Calculated properties

Within DFT-HSE06, the W-S pair (WHf–SO) in monoclinic HfO2 (energetically preferred configuration in each charge state) (remark: not checked against measurements) is found to have an Ω_rel at q = 0 of 1.4 Å3.